formula & symmetry & method & remark & result & lab value \\
\hline
MgCdTe2 & I-42d & HSE06 & - & theoretical E$_{g}$^dir 2.45 eV & - \\
GeO$_{3}$Tl$_{2}$ & Cmc2$_{1}$, #36 & HSE06 & - & theoretical E$_{g}$^dir 3.57 eV & - \\
Gd$_{5}$Mo$_{2}$O$_{12}$ & C2/m, #12 & r²SCAN & - & theoretical E$_{g}$^dir 0.45 eV & - \\
As$_{2}$Cs$_{2}$Pd & Cmcm, #63 & HSE06 & - & theoretical E$_{g}$^dir 1.78 eV & - \\
La$_{6}$O$_{12}$U & R$\bar{3}$, #148 & HSE06 & - & theoretical E$_{g}$^dir 3.98 eV; theoretical band gap in the presence of spin-orbit coupling 3.81 eV; crystallographic density D$_{x}$ 6.68 g cm⁻³; decomposition energy (negative if stable) -68 meV/atom & - \\
HgLi$_{2}$SnTe$_{4}$ & I$\bar{4}$2m, #121 & HSE06 & - & theoretical E$_{g}$^dir 1.27 eV & - \\
AgCuHgSnTe$_{4}$ & I$\bar{4}$, #82 & HSE06 & - & theoretical E$_{g}$^dir 0.32 eV; crystallographic density D$_{x}$ 6.47 g cm⁻³; decomposition energy (negative if stable) 0 meV/atom & - \\
tungsten disulfide & R3m, #160 & HSE06+D3 & - & theoretical E$_{g}$^dir 2.50 eV; crystallographic density D$_{x}$ 8.21 g cm⁻³; decomposition energy (negative if stable) -910 meV/atom & smallest direct gap = 2.06 eV (3R, 77 K, A exciton transition energy, exciton binding not added), density = 7.73 g/cm³ (3R) \\
TiV2O4 & P-1 & r2SCAN+U & - & theoretical E$_{g}$^dir 0.72 eV & - \\
ordered Mg$_{0.5}$Hg$_{0.5}$SiP$_{2}$ & I$\bar{4}$, #82 & HSE06 & - & theoretical E$_{g}$^dir 2.21 eV; crystallographic density D$_{x}$ 4.02 g cm⁻³; decomposition energy (negative if stable) -5 meV/atom & - \\
O$_{4}$SnZr & P2/c, #13 & r2SCAN+rVV10 & - & theoretical E$_{g}$^dir 4.36 eV & - \\
MgN$_{2}$Zr & I4$_{1}$/amd, #141 & HSE06 & - & theoretical E$_{g}$^dir 1.58 eV; theoretical band gap in the presence of spin-orbit coupling 1.56 eV & - \\
bismuth diselenide & C2/m, #12 & HSE06 & - & theoretical E$_{g}$^dir 1.22 eV & - \\
CaAl2O4 & P21/c & r2SCANh & - & theoretical E$_{g}$^dir 6.19 eV; crystallographic density D$_{x}$ 3.02 g cm⁻³; decomposition energy (negative if stable) 13 meV/atom & density = 2.98 g/cm³ \\
anti-Ruddlesden–Popper As$_{2}$Ca$_{4}$O & I4/mmm, #139 & r2SCANh & - & theoretical E$_{g}$^dir 2.33 eV; theoretical band gap in the presence of spin-orbit coupling 2.01 eV; crystallographic density D$_{x}$ 3.42 g cm⁻³; decomposition energy (negative if stable) -53 meV/atom & - \\
AlGaMgS$_{4}$ & I$\bar{4}$, #82 & HSE06 & - & theoretical E$_{g}$^dir 4.32 eV & - \\
BaN$_{3}$W & P2$_{1}$/c, #14 & HSE06 & - & theoretical E$_{g}$^dir 2.34 eV & - \\
B1 Ce1 O5 Si1 & No. 144 & HSE06 & - & theoretical E$_{g}$^dir 4.69 eV; theoretical band gap in the presence of spin-orbit coupling 4.67 eV; crystallographic density D$_{x}$ 4.75 g cm⁻³; decomposition energy (negative if stable) -16 meV/atom & density = 4.61 g/cm³ (stillwellite) \\
AgAl$_{2}$CuSe$_{4}$ & I$\bar{4}$2m, #121 & HSE06 & - & theoretical E$_{g}$^dir 1.75 eV & - \\
Rb2NdP5O15 & Cc & r²SCAN & 4f levels left out & theoretical E$_{g}$^dir 6.14 eV & - \\
Sb3AsTe6 & R3m & HSE06 & - & theoretical E$_{g}$^dir 0.47 eV; theoretical band gap in the presence of spin-orbit coupling 0.09 eV & - \\
O$_{6}$Sn$_{2}$Ti & P4$_{2}$/mnm, #136 & HSE06 & - & theoretical E$_{g}$^dir 3.54 eV & - \\
BiRhTe & Pca2$_{1}$, #29 & HSE06 & - & theoretical E$_{g}$^dir 0.37 eV & - \\
CrFeO$_{4}$Zn & Imma, #74 & HSE06 & - & theoretical E$_{g}$^dir 2.64 eV & - \\
AuO$_{2}$Sr & C2/m, #12 & HSE06 & - & theoretical E$_{g}$^dir 2.92 eV; theoretical band gap in the presence of spin-orbit coupling 2.79 eV & - \\
ordered Mg$_{0.5}$Hg$_{0.5}$O & R$\bar{3}$m, #166 & r2SCANh & - & theoretical E$_{g}$^dir 3.60 eV; theoretical band gap in the presence of spin-orbit coupling 3.01 eV; crystallographic density D$_{x}$ 8.05 g cm⁻³; decomposition energy (negative if stable) 8 meV/atom & - \\
ErIO & P4/nmm, #129 & HSE06+D3 & 4f levels left out & theoretical E$_{g}$^dir 4.53 eV; theoretical band gap in the presence of spin-orbit coupling 4.02 eV & - \\
GaNO$_{2}$Zn$_{2}$ & Cmc2$_{1}$, #36 & HSE06 & - & theoretical E$_{g}$^dir 2.39 eV & - \\
GePtS & Pca2$_{1}$, #29 & HSE06 & - & theoretical E$_{g}$^dir 2.01 eV & - \\
chalcopyrite-type BeP$_{2}$Si & - & r2SCANh & - & theoretical E$_{g}$^dir 1.93 eV; crystallographic density D$_{x}$ 2.47 g cm⁻³; decomposition energy (negative if stable) -156 meV/atom & - \\
CeGeO4 & I41/amd & HSE06 & - & theoretical E$_{g}$^dir 3.33 eV & - \\
AsCaCu & P6$_{3}$/mmc, #194 & HSE06 & - & theoretical E$_{g}$^dir 1.21 eV & - \\